Computed values

compound; symmetry; functional; result
NaFeO2; P41212; r²SCAN+U; "⟨V_Bader⟩(Na) 9.0 Å^3; ⟨V_Bader⟩(Fe) 10.1 Å^3; ⟨V_Bader⟩(O) 18.3 Å^3"
PtAlTeO6; P42nm; DFT-r2SCAN; "⟨V_Bader⟩(Pt) 12.6 Å^3; ⟨V_Bader⟩(Al) 3.4 Å^3; ⟨V_Bader⟩(Te) 10.6 Å^3; ⟨V_Bader⟩(O) 11.9 Å^3"
Cr3Mn5; Cmmm; DFT-r2SCAN; "⟨V_Bader⟩(Cr) 14.0 Å^3; ⟨V_Bader⟩(Mn) 14.6 Å^3"
TlCdInBr4; P21/m; r²SCAN+rVV10; "⟨V_Bader⟩(Tl) 31.9 Å^3; ⟨V_Bader⟩(Cd) 20.1 Å^3; ⟨V_Bader⟩(In) 30.4 Å^3; ⟨V_Bader⟩(Br) 37.9 Å^3"
CrNiSb2; P-3m1; DFT-r2SCAN; "⟨V_Bader⟩(Cr) 13.1 Å^3; ⟨V_Bader⟩(Ni) 13.4 Å^3; ⟨V_Bader⟩(Sb) 25.2 Å^3"
La3B2N4; Immm; DFT-r2SCAN; "⟨V_Bader⟩(La) 19.4 Å^3; ⟨V_Bader⟩(B) 5.5 Å^3; ⟨V_Bader⟩(N) 14.8 Å^3"
SrPdGeO5; C2/c; DFT-r2SCAN; "⟨V_Bader⟩(Sr) 16.0 Å^3; ⟨V_Bader⟩(Pd) 11.1 Å^3; ⟨V_Bader⟩(Ge) 8.0 Å^3; ⟨V_Bader⟩(O) 13.4 Å^3"
Cr2C (dichromium carbide); Pnnm; DFT-r2SCAN; "⟨V_Bader⟩(Cr) 10.6 Å^3; ⟨V_Bader⟩(C) 10.7 Å^3"
Ta6Nb3Pt; P21/m; DFT-r2SCAN; "⟨V_Bader⟩(Ta) 17.4 Å^3; ⟨V_Bader⟩(Nb) 16.7 Å^3; ⟨V_Bader⟩(Pt) 22.2 Å^3"
Cu2ZnO4; P3m1; DFT-r2SCAN; "⟨V_Bader⟩(Cu) 8.0 Å^3; ⟨V_Bader⟩(Zn) 9.6 Å^3; ⟨V_Bader⟩(O) 11.3 Å^3"
Y4SbSe3; Cmmm; r²SCAN+rVV10; "⟨V_Bader⟩(Y) 16.3 Å^3; ⟨V_Bader⟩(Sb) 39.2 Å^3; ⟨V_Bader⟩(Se) 32.2 Å^3"
Cr2GeS4; Fd-3m; DFT-r2SCAN; "⟨V_Bader⟩(Cr) 10.1 Å^3; ⟨V_Bader⟩(Ge) 19.4 Å^3; ⟨V_Bader⟩(S) 24.1 Å^3"
C7H11N3O3; P-1; r²SCAN+rVV10; "⟨V_Bader⟩(C) 8.6 Å^3; ⟨V_Bader⟩(H) 4.3 Å^3; ⟨V_Bader⟩(O) 19.0 Å^3; ⟨V_Bader⟩(N) 12.8 Å^3"
AgAu3Zn; P-1; DFT-r2SCAN; "⟨V_Bader⟩(Ag) 15.9 Å^3; ⟨V_Bader⟩(Au) 18.9 Å^3; ⟨V_Bader⟩(Zn) 11.0 Å^3"
SrLaGa3O7; Cmm2; DFT-r2SCAN; "⟨V_Bader⟩(Sr) 17.4 Å^3; ⟨V_Bader⟩(La) 19.0 Å^3; ⟨V_Bader⟩(Ga) 9.0 Å^3; ⟨V_Bader⟩(O) 15.7 Å^3"
Rb2BiSbO4; C2; DFT-r2SCAN; "⟨V_Bader⟩(Rb) 26.0 Å^3; ⟨V_Bader⟩(Bi) 25.8 Å^3; ⟨V_Bader⟩(Sb) 24.2 Å^3; ⟨V_Bader⟩(O) 16.8 Å^3"
C11H12Cl2N2OS; P-1; r²SCAN+rVV10; "⟨V_Bader⟩(C) 9.1 Å^3; ⟨V_Bader⟩(H) 6.0 Å^3; ⟨V_Bader⟩(O) 16.1 Å^3; ⟨V_Bader⟩(N) 13.9 Å^3; ⟨V_Bader⟩(S) 31.4 Å^3; ⟨V_Bader⟩(Cl) 29.5 Å^3"
LiCeCu2P2; P-3m1; DFT-r2SCAN; "⟨V_Bader⟩(Li) 3.1 Å^3; ⟨V_Bader⟩(Ce) 20.0 Å^3; ⟨V_Bader⟩(Cu) 13.9 Å^3; ⟨V_Bader⟩(P) 22.0 Å^3"
TiFeSb; F-43m; DFT-r2SCAN; "⟨V_Bader⟩(Ti) 11.8 Å^3; ⟨V_Bader⟩(Fe) 15.6 Å^3; ⟨V_Bader⟩(Sb) 26.6 Å^3"
C4H9CdCl3N2O; P21/c; r²SCAN+rVV10; "⟨V_Bader⟩(N) 13.8 Å^3; ⟨V_Bader⟩(H) 4.6 Å^3; ⟨V_Bader⟩(Cd) 15.5 Å^3; ⟨V_Bader⟩(C) 9.8 Å^3; ⟨V_Bader⟩(O) 17.7 Å^3; ⟨V_Bader⟩(Cl) 32.2 Å^3"
Cs4LaAc3Se8; R-3m; r²SCAN+rVV10; "⟨V_Bader⟩(Cs) 40.0 Å^3; ⟨V_Bader⟩(La) 23.0 Å^3; ⟨V_Bader⟩(Ac) 26.3 Å^3; ⟨V_Bader⟩(Se) 42.4 Å^3"
Sr2NiFeO6; Fm-3m; r²SCAN+U; "⟨V_Bader⟩(Sr) 14.9 Å^3; ⟨V_Bader⟩(Ni) 7.1 Å^3; ⟨V_Bader⟩(Fe) 6.4 Å^3; ⟨V_Bader⟩(O) 11.5 Å^3"
BaIr2; P6/mmm; DFT-r2SCAN; "⟨V_Bader⟩(Ba) 25.9 Å^3; ⟨V_Bader⟩(Ir) 25.9 Å^3"
Au3In2Ga; C2/c; DFT-r2SCAN; "⟨V_Bader⟩(Au) 24.7 Å^3; ⟨V_Bader⟩(In) 19.0 Å^3; ⟨V_Bader⟩(Ga) 14.1 Å^3"